DFT results

formula	space group	system	method	remark	result	experimental value
Y2PdGe2	P4/mbm	(100)-oriented surface, 13.5 Å slab	r²SCAN+SOC	-	DOS near E_F (about ±0.2 eV) 0.538 states/eV per atom	-
YNi2CuGa4	R-3m	(11-20)-oriented surface, 8.1 Å slab	r²SCAN+rVV10	doubtful	DOS near E_F (about ±0.2 eV) 0.422 states/eV per atom	-
Ni3GaTe2	P6_3/mmc	2D sheet, N = 4 layers	r²SCAN+rVV10	-	DOS near E_F (about ±0.2 eV) 0.593 states/eV per atom	-
Pt2CuIn4	R-3m	(11-20)-oriented surface, 8.6 Å slab	r²SCAN+SOC	-	DOS near E_F (about ±0.2 eV) 0.423 states/eV per atom	-
Zr2PdAl	P4/mmm	(110)-oriented surface, 10.6 Å slab	PBEsol	-	DOS near E_F (about ±0.2 eV) 0.798 states/eV per atom	-
TaCu5	P4/mmm	(101)-oriented surface, 7.8 Å slab	r²SCAN+SOC	-	DOS near E_F (about ±0.2 eV) 0.429 states/eV per atom	-
Pd6SnTe2	P-62m	-	PBEsol	-	DOS near E_F (about ±0.2 eV) 0.431 states/eV per atom; isotropic shear modulus μ (Hill approximation) 27.68 GPa; E_VRH 78.05 GPa; single-crystal elastic constant C11 211.8 GPa; single-crystal elastic constant C12 146.4 GPa; single-crystal elastic constant C13 121.9 GPa	-
Sr3AuIn3Ge2	P-62m	-	BLYP	-	DOS near E_F (about ±0.2 eV) 0.239 states/eV per atom	-
YCo2Ge2	I4/mmm	-	r²SCAN+rVV10	-	DOS near E_F (about ±0.2 eV) 0.503 states/eV per atom	-
BaYZn2Ge2	P-3m1	(11-20)-oriented surface, 4.2 Å slab	r²SCAN+SOC	-	DOS near E_F (about ±0.2 eV) 0.845 states/eV per atom	-
Mg4AlSn	P4/mmm	-	HSE06	-	DOS near E_F (about ±0.2 eV) 0.262 states/eV per atom	-
InBiO2	R-3m	(10-10)-oriented surface, 8.7 Å slab	PBEsol	-	DOS near E_F (about ±0.2 eV) 0.221 states/eV per atom	-
NiAs-type palladium monotelluride	-	-	PBEsol	-	DOS near E_F (about ±0.2 eV) 0.507 states/eV per atom; avg. Fermi velocity v_F 5.900 10⁵ m/s	-
Ti6ZnTe2	P-62m	(10-10) surface, 18.3 Å film	optB86b-vdW	-	DOS near E_F (about ±0.2 eV) 1.104 states/eV per atom	-
YTi2Ru3	P4/mmm	(110)-oriented surface, 4.4 Å slab	BLYP	doubtful	DOS near E_F (about ±0.2 eV) 0.967 states/eV per atom	-
Sr2IrZn	R3m	(11-20)-oriented surface, 19.5 Å slab	r²SCAN	-	DOS near E_F (about ±0.2 eV) 0.612 states/eV per atom	-
V4N3	I4/mmm	(100)-oriented surface, 4.0 Å slab	r²SCAN	-	DOS near E_F (about ±0.2 eV) 0.523 states/eV per atom	-
Zr2Nb2Pd	I4/mmm	(101)-oriented surface, 6.5 Å slab	r²SCAN	-	DOS near E_F (about ±0.2 eV) 1.208 states/eV per atom	-
MgNiSi	Pnma	(010) surface, 11.9 Å film	r²SCAN+rVV10	-	DOS near E_F (about ±0.2 eV) 0.394 states/eV per atom	-
WRuB4	P-6m2	(11-20) surface, 8.7 Å film	HSE06	-	DOS near E_F (about ±0.2 eV) 0.245 states/eV per atom	-
SrPtAuSn2	-	(100)-cut slab, ~9 Å thick, indexed on the ordered crystal's axes, outermost Sn replaced by Pb	PBEsol	doubtful	DOS near E_F (about ±0.2 eV) 0.490 states/eV per atom	-
Pd2CuAl	I4/mmm	(100) surface, 12.0 Å film	r²SCAN	doubtful	DOS near E_F (about ±0.2 eV) 0.304 states/eV per atom	-
LaTeSe2O	P4/nmm	-	r²SCAN-L	-	DOS near E_F (about ±0.2 eV) 0.157 states/eV per atom	-
molybdenum boron carbide	Cmcm	(001)-oriented surface, 9.1 Å slab	r²SCAN	-	DOS near E_F (about ±0.2 eV) 0.486 states/eV per atom	-
A15 Fe	Pm-3n	-	r²SCAN+rVV10	-	DOS near E_F (about ±0.2 eV) 0.766 states/eV per atom; spin polarisation near the Fermi level -67.77 %; highest spin moment of any atom 2.821 μ_B	Fe (γ, Fm-3m): ordered moment = 0.7 μB (for Fe, neutron diffraction)
Sc6IrAs2	P-62m	(10-10)-oriented surface, 12.6 Å slab	HSE12s	-	DOS near E_F (about ±0.2 eV) 0.751 states/eV per atom	-
MgCuZn2Se4	I-42m	-	SOGGA	-	DOS near E_F (about ±0.2 eV) 0.631 states/eV per atom	-
Sn2Se3	R-3c	(0001) surface, 9.7 Å film	r²SCAN	-	DOS near E_F (about ±0.2 eV) 0.641 states/eV per atom	-
RuNi3Cu2	P3m1	(11-20)-oriented surface, 6.3 Å slab	PBEsol	-	DOS near E_F (about ±0.2 eV) 1.332 states/eV per atom; spin polarisation near the Fermi level -46.69 %; highest spin moment of any atom 0.740 μ_B	-
CoNiCuAl2	P3m1	(11-20)-oriented surface, 5.9 Å slab	r²SCAN	-	DOS near E_F (about ±0.2 eV) 0.699 states/eV per atom	-
HfNbTi3C5	I4mm	(110)-oriented surface, 4.4 Å slab	PBEsol	-	DOS near E_F (about ±0.2 eV) 0.255 states/eV per atom	-
Ti2NbC	C2/m	-	HSE06	-	DOS near E_F (about ±0.2 eV) 0.663 states/eV per atom; avg. Fermi velocity v_F 3.663 10⁵ m/s	-